Calculated properties

At the r2SCAN meta-GGA level, La3NiPd2 (P21/m) shows a plasma frequency of 3.06 eV, a rms Fermi velocity of 3.46 ×10⁵ m/s, a resistivity times mean free path of 19.6 ×10⁻¹⁶ Ω m², a lowest plasma frequency of 2.53 eV, a highest plasma frequency of 3.73 eV and a resistivity times mean free path along best axis of 13.5 ×10⁻¹⁶ Ω m².
At the r2SCAN meta-GGA level, Mn3N2 (R-3c, No. 167) shows a plasma frequency of 1.99 eV, a rms Fermi velocity of 2.41 ×10⁵ m/s, a resistivity times mean free path of 33.7 ×10⁻¹⁶ Ω m², a lowest plasma frequency of 1.84 eV, a highest plasma frequency of 2.26 eV and a resistivity times mean free path along best axis of 26.3 ×10⁻¹⁶ Ω m².
At the r2SCAN meta-GGA level, ScRh2Sn2 (Pmmn, No. 59) shows a plasma frequency of 3.80 eV, a rms Fermi velocity of 5.95 ×10⁵ m/s, a resistivity times mean free path of 21.7 ×10⁻¹⁶ Ω m², a lowest plasma frequency of 2.59 eV, a highest plasma frequency of 4.50 eV and a resistivity times mean free path along best axis of 16.1 ×10⁻¹⁶ Ω m².
At the r2SCAN meta-GGA level, ScPtGaGe (Cmc21) shows a plasma frequency of 3.76 eV, a rms Fermi velocity of 4.74 ×10⁵ m/s, a resistivity times mean free path of 20.3 ×10⁻¹⁶ Ω m², a lowest plasma frequency of 3.39 eV, a highest plasma frequency of 4.16 eV and a resistivity times mean free path along best axis of 16.1 ×10⁻¹⁶ Ω m².
According to r2SCAN meta-GGA, Ti6IrGa (Pm-3) has a plasma frequency of 2.55 eV, a rms Fermi velocity of 2.57 ×10⁵ m/s, a resistivity times mean free path of 20.7 ×10⁻¹⁶ Ω m² and a spin polarisation of current of 21 %.
According to r2SCAN meta-GGA, Sr2Ni3IrGe4 (P-4m2, No. 115) has a plasma frequency of 4.27 eV, a rms Fermi velocity of 5.08 ×10⁵ m/s, a resistivity times mean free path of 14.4 ×10⁻¹⁶ Ω m², a lowest plasma frequency of 2.79 eV, a highest plasma frequency of 4.84 eV and a resistivity times mean free path along best axis of 10.9 ×10⁻¹⁶ Ω m².
According to r2SCAN meta-GGA, BaMgRhSi (P4/nmm) has a plasma frequency of 3.75 eV, a rms Fermi velocity of 6.64 ×10⁵ m/s, a resistivity times mean free path of 26.4 ×10⁻¹⁶ Ω m², a lowest plasma frequency of 1.27 eV, a highest plasma frequency of 4.51 eV and a resistivity times mean free path along best axis of 18.8 ×10⁻¹⁶ Ω m².
According to r2SCAN meta-GGA, Sc2Mg2Tc (I4/mmm, No. 139) has a plasma frequency of 4.20 eV, a rms Fermi velocity of 4.66 ×10⁵ m/s, a resistivity times mean free path of 15.3 ×10⁻¹⁶ Ω m², a lowest plasma frequency of 3.91 eV, a highest plasma frequency of 4.35 eV and a resistivity times mean free path along best axis of 14.9 ×10⁻¹⁶ Ω m².
At the r2SCAN+rVV10 level, La3CoTe (Pnma) shows a plasma frequency of 1.68 eV, a rms Fermi velocity of 2.78 ×10⁵ m/s, a resistivity times mean free path of 50.4 ×10⁻¹⁶ Ω m², a lowest plasma frequency of 0.90 eV, a highest plasma frequency of 2.33 eV and a resistivity times mean free path along best axis of 28.2 ×10⁻¹⁶ Ω m².
According to r2SCAN meta-GGA, Sr2Ag4ZnAl3 (P-4m2, No. 115) has a plasma frequency of 5.05 eV, a rms Fermi velocity of 6.60 ×10⁵ m/s, a resistivity times mean free path of 13.7 ×10⁻¹⁶ Ω m², a lowest plasma frequency of 4.60 eV, a highest plasma frequency of 5.26 eV and a resistivity times mean free path along best axis of 12.0 ×10⁻¹⁶ Ω m².
At the r2SCAN meta-GGA level, Sc4PtZn3 (Pmmm, No. 47) shows a plasma frequency of 3.67 eV, a rms Fermi velocity of 4.04 ×10⁵ m/s, a resistivity times mean free path of 16.3 ×10⁻¹⁶ Ω m², a lowest plasma frequency of 2.86 eV, a highest plasma frequency of 4.68 eV and a resistivity times mean free path along best axis of 11.2 ×10⁻¹⁶ Ω m².
According to r2SCAN meta-GGA, CeMn2Si2 (I4/mmm) has a plasma frequency of 2.23 eV, a rms Fermi velocity of 2.11 ×10⁵ m/s, a resistivity times mean free path of 22.4 ×10⁻¹⁶ Ω m², a lowest plasma frequency of 2.00 eV, a highest plasma frequency of 2.63 eV and a resistivity times mean free path along best axis of 16.3 ×10⁻¹⁶ Ω m².
According to r2SCAN meta-GGA, Na3MnCr2Se6 (C2/m) has a plasma frequency of 0.86 eV, a rms Fermi velocity of 1.53 ×10⁵ m/s, a resistivity times mean free path of 112 ×10⁻¹⁶ Ω m², a lowest plasma frequency of 0.64 eV, a highest plasma frequency of 1.01 eV and a resistivity times mean free path along best axis of 85.2 ×10⁻¹⁶ Ω m².
According to r2SCAN meta-GGA, Fe5GaP (P4/mmm, No. 123) has a plasma frequency of 2.75 eV, a rms Fermi velocity of 2.59 ×10⁵ m/s, a resistivity times mean free path of 18.4 ×10⁻¹⁶ Ω m², a lowest plasma frequency of 2.04 eV, a highest plasma frequency of 3.04 eV and a resistivity times mean free path along best axis of 15.2 ×10⁻¹⁶ Ω m².
At the r2SCAN meta-GGA level, Ba2Pt6SiSb (C2/m, No. 12) shows a plasma frequency of 3.26 eV, a rms Fermi velocity of 5.10 ×10⁵ m/s, a resistivity times mean free path of 25.4 ×10⁻¹⁶ Ω m², a lowest plasma frequency of 2.51 eV, a highest plasma frequency of 3.63 eV and a resistivity times mean free path along best axis of 20.8 ×10⁻¹⁶ Ω m².
According to r2SCAN meta-GGA, HfIr2 (C2/m) has a plasma frequency of 4.54 eV, a rms Fermi velocity of 5.76 ×10⁵ m/s, a resistivity times mean free path of 14.4 ×10⁻¹⁶ Ω m², a lowest plasma frequency of 3.87 eV, a highest plasma frequency of 5.00 eV and a resistivity times mean free path along best axis of 12.2 ×10⁻¹⁶ Ω m².
According to r2SCAN+rVV10, La5BiS4 (C2/m, No. 12) has a plasma frequency of 3.58 eV, a rms Fermi velocity of 4.99 ×10⁵ m/s, a resistivity times mean free path of 19.9 ×10⁻¹⁶ Ω m², a lowest plasma frequency of 3.24 eV, a highest plasma frequency of 3.76 eV and a resistivity times mean free path along best axis of 18.3 ×10⁻¹⁶ Ω m².
According to r2SCAN meta-GGA, Ni2NbSb (P63/mmc, No. 194) has a plasma frequency of 1.84 eV, a rms Fermi velocity of 2.85 ×10⁵ m/s, a resistivity times mean free path of 44.2 ×10⁻¹⁶ Ω m², a lowest plasma frequency of 1.56 eV, a highest plasma frequency of 1.96 eV and a resistivity times mean free path along best axis of 39.6 ×10⁻¹⁶ Ω m².
At the r2SCAN meta-GGA level, La6Pd13Zn4 (Im-3m) shows a plasma frequency of 2.62 eV, a rms Fermi velocity of 3.77 ×10⁵ m/s and a resistivity times mean free path of 28.0 ×10⁻¹⁶ Ω m².
According to r2SCAN meta-GGA, ScZr12In3 (P4/mmm, No. 123) has a plasma frequency of 2.56 eV, a rms Fermi velocity of 2.38 ×10⁵ m/s, a resistivity times mean free path of 19.4 ×10⁻¹⁶ Ω m², a lowest plasma frequency of 2.28 eV, a highest plasma frequency of 2.69 eV and a resistivity times mean free path along best axis of 17.1 ×10⁻¹⁶ Ω m².
According to r2SCAN meta-GGA, Sr2Au7Zn12 (P-6) has a plasma frequency of 4.48 eV, a rms Fermi velocity of 6.63 ×10⁵ m/s, a resistivity times mean free path of 17.9 ×10⁻¹⁶ Ω m², a lowest plasma frequency of 3.84 eV, a highest plasma frequency of 5.55 eV and a resistivity times mean free path along best axis of 11.7 ×10⁻¹⁶ Ω m².
According to r2SCAN+rVV10, Ba3Te2 (R-3m) has a plasma frequency of 0.75 eV, a rms Fermi velocity of 1.75 ×10⁵ m/s, a resistivity times mean free path of 176 ×10⁻¹⁶ Ω m², a lowest plasma frequency of 0.62 eV, a highest plasma frequency of 0.81 eV and a resistivity times mean free path along best axis of 141 ×10⁻¹⁶ Ω m².
According to r2SCAN meta-GGA, Sc6SiTe3Se2 (C2/m, No. 12) has a plasma frequency of 3.03 eV, a rms Fermi velocity of 3.92 ×10⁵ m/s, a resistivity times mean free path of 21.7 ×10⁻¹⁶ Ω m², a lowest plasma frequency of 2.14 eV, a highest plasma frequency of 3.43 eV and a resistivity times mean free path along best axis of 17.0 ×10⁻¹⁶ Ω m².
At the r2SCAN meta-GGA level, ScMg3Pt12 (P4/mmm, No. 123) shows a plasma frequency of 5.26 eV, a rms Fermi velocity of 4.38 ×10⁵ m/s, a resistivity times mean free path of 8.68 ×10⁻¹⁶ Ω m², a lowest plasma frequency of 4.50 eV, a highest plasma frequency of 5.60 eV and a resistivity times mean free path along best axis of 7.69 ×10⁻¹⁶ Ω m².